Q: What does AM05 give for Fe7CoB4 (Amm2)?
A: The density of electronic states g(E) within roughly 0.4 eV on either side of the Fermi level is 0.852 states/eV per atom, the spin polarisation near the Fermi level is -19.52 % and the highest spin magnetic moment among all atomic sites is 2.062 Bohr magnetons.

Task: estimate the r2SCAN result for a neutral vacancy on the nickel sublattice (VNi) (site 2 of 3) in AuNi4Y2As3 (P-4m2) (supercell of 30 atoms).
Answer: density of electronic states g(E) within roughly 0.4 eV on either side of the Fermi level 0.569 states/eV per atom

Q: What does TPSS give for the (010) surface of ScInAlN3 (C2/c) (14.0 Å film)?
A: The work function is 4.68 eV.

Task: estimate the r2SCAN result for UFeSi (Pnma).
Answer: density of electronic states g(E) within roughly 0.4 eV on either side of the Fermi level 1.431 states/eV per atom

Q: What does r2SCAN give for Ti4N (Pm-3m)?
A: The ΔH_f is -0.83 eV per atom.

Task: estimate the MS-B86bl result for a neutral vacancy on the boron sublattice (VB) (site 3 of 5) in LiB6C (Amm2) (relative to the pure elements, supercell of 64 atoms) (remark: doubtful: it includes the strain energy of another functional's geometry).
Answer: formation enthalpy 5.17 eV

Q: What does BLYP give for the (001) surface of Ti3Al (Pmmn) (10.1 Å film) (remark: doubtful: it includes the strain energy of another functional's geometry)?
A: The surface energy per unit area is 1.70 J/m².

Q: What does r2SCAN give for Zn9Sc2Ca(100) (C2/m) (12.8 Å thick)?
A: The average nearest-neighbour interatomic distance is 2.650 angstrom, the distance between the top and bottom atomic planes of the slab is 11.34 angstrom and the min. internuclear distance is 2.492 angstrom.